Simulation summary

| Crystal | Space group | Case | Theory | Remark | Result |
|---|---|---|---|---|---|
| ordered Hf0.5Zr0.5SiC2 | P3m1 | +1.5% (0001) biaxial strain | r2SCAN | - | median of the energy distribution of optical transitions 4.435 eV; strain energy Es 5.876 meV atom⁻¹; half-trace of the in-plane stress tensor (compression negative) 4.698 GPa |
| OSr | P63/mmc | -1% (11-20) biaxial strain | HSE06+BSE | - | median of the energy distribution of optical transitions 7.916 eV |
| AsB4BiSb2 | Amm2 | - | HLE17 | - | median of the energy distribution of optical transitions 4.663 eV |
| BaZn2As2 | P-3m1 | -2% biaxial strain in the (0001) plane | r2SCAN | - | median of the energy distribution of optical transitions 3.658 eV; strain energy Es 7.527 meV atom⁻¹; half-trace of the in-plane stress tensor (compression negative) -2.624 GPa |
| LuN2Y | P-3m1 | at p = 8 GPa | MS1 | - | median of the energy distribution of optical transitions 3.394 eV |
| antiperovskite GeOSr3 | Pnma | - | r2SCAN | - | median of the energy distribution of optical transitions 2.575 eV |
| CO2 | P42/mnm | - | DSH | doubtful: the result may have an error that comes from the set-up or the analysis | median of the energy distribution of optical transitions 15.79 eV |
| CdMg2O3 | P2/m | - | r2SCAN-L | - | median of the energy distribution of optical transitions 9.023 eV |
| AsO4V | I41/a | - | PBEsol | - | median of the energy distribution of optical transitions 3.937 eV |
| Cd3S4Sn | Pm | - | HSE06+BSE | - | median of the energy distribution of optical transitions 4.519 eV |
| MgSSeSn | P63mc | - | HSE06+BSE | - | median of the energy distribution of optical transitions 4.337 eV |
| Cl5InMg | Immm | - | MS0 | - | median of the energy distribution of optical transitions 9.507 eV |
| C2InKO6 | R-3 | - | mBEEF | - | median of the energy distribution of optical transitions 12.03 eV |
| Ba2AgLiTe2F2 | P-4m2 | +2.25% shear strain between [001] and [100] | PBEsol | - | median of the energy distribution of optical transitions 4.783 eV; strain energy Es 1.110 meV atom⁻¹; τ_shear 0.662 GPa |
| ordered Ga0.75Al0.25Se0.75S0.25 | P3m1 | - | rMGGAC | - | median of the energy distribution of optical transitions 6.161 eV |
| ordered TiRhSb0.75As0.25 | P-43m | - | PBEsol | - | median of the energy distribution of optical transitions 2.837 eV |